Calculated properties

heavily doped β-Ga2O3 (C2/m) in which As occupies 1.67% of the Ga positions (N_As = 6.3×10²⁰ cm⁻³), periodically repeated neutral dopants, site with 6 O neighbors and point symmetry m, r2SCAN lattice constants of the pristine host, no SOC
functional: LAK on r²SCAN geometries
remark: not checked against measurements; another form is close in energy, and other methods may prefer it
theoretical mean energy of the As s level in the gap (above the valence band edge): 1.69 eV
theoretical bottom of the As s level in the gap (above the valence band edge): 1.63 eV
theoretical top of the As s level in the gap (above the valence band edge): 1.70 eV
filling of the As s level in the gap: 100 %
share on As of the As s level in the gap: 29 %